Calculated properties

Al1 Ca2 Ge4 Ni3 (space group P-4m2, No. 115) was studied in r²SCAN, where its colour CIELAB (L*) equals 71, its colour CIELAB (a*) equals 8, its colour CIELAB (b*) equals 8 and its colour CIELAB (C*) equals 11.

C11H9FN2O2 (space group P-1, No. 2) was studied in HSE06, where its calculated least direct gap equals 4.26 eV and its calculated band gap with spin-orbit coupling equals 4.26 eV.

Within r²SCAN, As2 Cd1 La2 Mn1 O2 (space group P-4m2, No. 115) is found to have a distance to the next valence band of its spin of 0.00 eV.

Within r²SCAN, Ba2NiCuIn6 (space group R-3m) is found to have an electrons per atom (filled shells, Ba 5p) of 5.9, a band centre from the Fermi level (filled shells, Ba 5p) of -14.28 eV, an electrons per atom (filled shells, Ni 3d) of 9.0, a band centre from the Fermi level (filled shells, Ni 3d) of -2.05 eV, an electrons per atom (filled shells, Cu 3d) of 9.7 and a band centre from the Fermi level (filled shells, Cu 3d) of -3.35 eV.

Within r²SCAN, SrNi2In (space group Pmma) is found to have a volume of 19.9 Å³/atom.

Within r²SCAN+U, Bi1 F1 O3 V1 (space group P21/c, No. 14) is found to have a mean spins with what they induce (V) of 1 μB.

Si1 Ti1 Y1 (space group P4/nmm, No. 129) was studied in r²SCAN, where its field gradient Vzz (Si) equals 0.53 ×10²¹ V/m² and its field gradient's asymmetry (Si) equals 0.00.

Within r²SCAN, WFeP8 (space group P-31c) is found to have a bulk modulus of 160 GPa.

Ga2 Mn1 O8 Pu1 (space group Cmmm, No. 65) was studied in HSE06, where its calculated least direct gap equals 2.05 eV.

Within r²SCAN+rVV10, Ac2 Rb3 Se6 U1 (space group C2/m, No. 12) is found to have a volume of 34.8 Å³/atom.

As1 Ce1 O2 Y1 (space group I4mm, No. 107) was studied in HSE06, where its calculated band gap equals 0.58 eV.

Within r²SCAN+rVV10, Ce1 Ge1 S4 Tl1 (space group P-1, No. 2) is found to have a hole mass (at 2° from a) of 37 m_e.

Ba6Mg5Zn (space group Cmmm) was studied in r²SCAN, where its width of hyperbolic range equals 0.00 eV and its mean interband ε2 from 800 to 2500 nm equals 22.

Cr6 La1 S8 (space group R-3, No. 148) was studied in r²SCAN, where its field gradient Vzz (La) equals -11.7 ×10²¹ V/m², its field gradient's asymmetry (La) equals 0.08, its quadrupole coupling size (La) equals 58.2 MHz, its highest NQR line (La) equals 12.5 MHz, its field gradient Vzz (Cr) equals -2.43 ×10²¹ V/m² and its field gradient's asymmetry (Cr) equals 0.24.

As3 Ba6 S1 (space group P21/c, No. 14) was studied in r²SCAN+rVV10, where its electrons per atom (filled shells, Ba 5p) equals 6.0, its band centre from the Fermi level (filled shells, Ba 5p) equals -14.32 eV, its electrons per atom (filled shells, As 4s) equals 1.8, its band centre from the Fermi level (filled shells, As 4s) equals -9.86 eV, its electrons per atom (filled shells, As 4p) equals 4.9 and its band centre from the Fermi level (filled shells, As 4p) equals -1.91 eV.

Bi1 Ca2 Ga1 O6 (space group P21/c, No. 14) was studied in r²SCAN+SOC, where its valence spin splitting equals 0.00 meV, its valence spin splitting coefficient α equals 0.00 eV Å, its conduction spin splitting equals 0.00 meV and its conduction spin splitting coefficient α equals 0.00 eV Å.

ordered AgTa0.5Nb0.5O3 (space group P4/mmm, No. 123) was studied in r²SCAN, where its volume equals 12.4 Å³/atom.

Within r²SCAN, Ce1 I3 O9 (space group P21/c, No. 14) is found to have a sizes of spin moments (with spin-orbit coupling, Ce) of 0.94 μB and a net spin moment (with spin-orbit coupling) of 0.99 μB per formula unit.

F8 Np1 Pb1 Tl2 (space group I-4m2, No. 119) was studied in r²SCAN, where its nearest neighbours (Np–F) equals 2.29 Å, its nearest neighbours (Pb–F) equals 2.60 Å and its nearest neighbours (Tl–F) equals 2.75 Å.

Na3MgHP2O8 (space group P-1) was studied in r²SCAN, where its distance to the next valence band equals 0.01 eV.

Rh1 S1 Sn1 (space group P21/c, No. 14) was studied in r²SCAN, where its bulk modulus equals 126 GPa.

Within r²SCAN, PtSO4 (space group P42/m) is found to have a mean Bader charge (Pt) of 1.04 e, a mean Bader charge (S) of 4.03 e and a mean Bader charge (O) of -1.27 e.

Within r²SCAN+rVV10, Ag3 Na2 Rb1 Sb2 (space group R-3m, No. 166) is found to have a mean electron mass of 0.24 m_e.

Within r²SCAN+rVV10 shifted to the HSE06 gap, N2 Pb1 S2 (space group P212121, No. 19) is found to have a refractive index at long wavelengths of 2.58, an electronic permittivity of 6.64, a refractive index at 589 nm of 3.10, a birefringence at long wavelengths of 0.259, a birefringence at 589 nm of 0.634 and an onset of direct absorption at 1 per μm of 2.03 eV.